Computed values

ordered Hf<sub>0.5</sub>Zr<sub>0.5</sub>C [R-3m], neutral hafnium antisite on the zirconium site, 28 atoms per supercell by DFT (PBEsol) → DOS near E<sub>F</sub> (about ±0.4 eV) 0.141 states/eV per atom
diplatinum silicide (Pt<sub>2</sub>Si) [I4/mmm], neutral interstitial hydrogen, 24 atoms per supercell by DFT (PBEsol) → DOS near E<sub>F</sub> (about ±0.4 eV) 0.288 states/eV per atom
HfO<sub>4</sub>V [Pc] by DFT (PBEsol) → DOS near E<sub>F</sub> (about ±0.4 eV) 0.359 states/eV per atom, DOS spin polarization near E<sub>F</sub> 96.03 %, largest local magnetic moment (spin contribution) 0.988 μ_B
Ag<sub>5</sub>CdSn<sub>2</sub> [Pmm2], mercury incorporated on the cadmium sublattice, substituted fraction x = 1/4 by DFT (PBEsol) → DOS near E<sub>F</sub> (about ±0.4 eV) 0.277 states/eV per atom
L12 Pt<sub>3</sub>Sc [Pm-3m] by DFT (r2SCAN) → DOS near E<sub>F</sub> (about ±0.4 eV) 0.570 states/eV per atom
A15 GaNb<sub>3</sub> by DFT (LDA) → DOS near E<sub>F</sub> (about ±0.4 eV) 1.290 states/eV per atom
ordered Al<sub>0.5</sub>In<sub>0.5</sub>P<sub>0.25</sub>As<sub>0.5</sub>Sb<sub>0.25</sub> [Cmmm] by DFT (PBE) → DOS near E<sub>F</sub> (about ±0.4 eV) 0.427 states/eV per atom
B2 AlPd, yttrium incorporated on the aluminum sublattice, substituted fraction x = 1/16 by vdW-DF-C09 → DOS near E<sub>F</sub> (about ±0.4 eV) 0.306 states/eV per atom